According to PBE, the (10-10) PtTe surface [P6₃/mmc, no. 194] (7.3 Å film) has an electronic density of states near the Fermi level (within about 0.2 eV) of 0.523 states/eV per atom.
At the LDA level, the neutral O vacancy in gahnite (ZnAl₂O₄) (28-atom cell) shows a mean outward displacement of first-shell atoms from the defect site of -0.092 Å and a max. displacement of host atoms of 0.440 Å.
At the PBEsol level, the neutral Sn vacancy in PtSn₄ [C2/c, no. 15] (30-atom cell, Sn-rich) shows an energy of formation of 1.20 eV.
According to PBEsol, the (11-20) Ga₂AlP₂As surface [P3m1, no. 156] (5.9 Å film) has a surface energy of 0.89 J m-2.
At the PBEsol level, neutral antisite Si on the Mg sublattice (site 1 of 2) in Mg₂SnSiN₄ [I-4, no. 82] (32-atom cell) shows a mean outward displacement of first-shell atoms from the defect site of -0.196 Å and a max. displacement of host atoms of 0.198 Å.
At the PBEsol level, Nb substituting for V in VCoSi [I-4m2] (under -1% of biaxial strain in the (001) plane (on the ordered crystal's own axes), 1 in 8) shows an a-axis length of 3.753 Å, a c of 5.460 Å, an average nearest-neighbor distance at the 4-coordinate dopant site of 2.365 Å and a ΔV_atom/V_atom of 1.001 %.
At the PBEsol+D3(BJ) level, Pb2Mg4I11Br [Pm] shows a volume of 32.5 Å³/atom.
At the HSE06 level, the (11-20) InGaAsSb surface [R3m, no. 160] (8.8 Å film) shows an electron affinity of 3.71 eV.
At the HSE06 level, chalcopyrite BeSiAs₂ shows a computed largest energy gap near the Fermi level of 1.677 eV and a computed occupied-unoccupied gap of 1.677 eV.
At the PBEsol level, the (110) α-Fe surface (5.9 Å film) (remark: doubtful) shows an electronic density of states near the Fermi level (within about 0.2 eV) of 1.170 states/eV per atom.
According to r2SCAN, ZnCd₃O₄ [P-43m, no. 215] (remark: doubtful: it includes the strain energy of another functional's geometry) has a mixing enthalpy with respect to F-43m CdO and F-43m ZnO of 13.27 meV/atom.
According to WC, the (100) WGeSi surface [I4mm, no. 107] (4.9 Å film) (remark: doubtful: it includes the strain energy of another functional's geometry) has a surface energy of 2.37 J m-2.